Calculated properties

Free carriers (electrons) in orthorhombic tellurium(IV) oxide (Ima2) was studied in HSE06 with spin–orbit coupling, where its thermopower at 900 K for a doping level of 1e+18 cm⁻³ equals -700 μV/K, its thermopower at 900 K for a doping level of 1e+19 cm⁻³ equals -502 μV/K, its thermopower at 900 K for a doping level of 1e+20 cm⁻³ equals -305 μV/K and its thermopower at 900 K for a doping level of 1e+21 cm⁻³ equals -127 μV/K.
Within r²SCAN with spin–orbit coupling, valence-band holes in orthorhombic tellurium(VI) oxide (Pnma) is found to have a thermopower at 900 K for a doping level of 1e+18 cm⁻³ of 854 μV/K, a thermopower at 900 K for a doping level of 1e+19 cm⁻³ of 655 μV/K, a thermopower at 900 K for a doping level of 1e+20 cm⁻³ of 457 μV/K and a thermopower at 900 K for a doping level of 1e+21 cm⁻³ of 261 μV/K.
Free carriers (electrons) in orthorhombic Ca1 P1 Sb1 Sr1 Zn1 (Cmc2_1) was studied in HSE06 with spin–orbit coupling, where its thermopower at 900 K for a doping level of 1e+18 cm⁻³ equals -21 μV/K, its thermopower at 900 K for a doping level of 1e+19 cm⁻³ equals -376 μV/K, its thermopower at 900 K for a doping level of 1e+20 cm⁻³ equals -211 μV/K and its thermopower at 900 K for a doping level of 1e+21 cm⁻³ equals -60 μV/K.
Within HSE06 with spin–orbit coupling, electrons in monoclinic RbTaO3 (C2/m) is found to have a thermopower at 900 K for a doping level of 1e+18 cm⁻³ of -716 μV/K, a thermopower at 900 K for a doping level of 1e+19 cm⁻³ of -518 μV/K, a thermopower at 900 K for a doping level of 1e+20 cm⁻³ of -318 μV/K and a thermopower at 900 K for a doping level of 1e+21 cm⁻³ of -109 μV/K.